* trigonal ordered Ga0.625Al0.375Se0.625S0.375 (#156): HSE06+D3(BJ) (remark: doubtful: it includes the strain energy of another functional's geometry) enthalpy of formation -0.8 eV per atom
* tetragonal ordered Ga0.125Al0.875P (#111): HISS theoretical width of the largest electronic gap close to EF 2.620 eV, theoretical electronic gap between occupied and empty levels 2.620 eV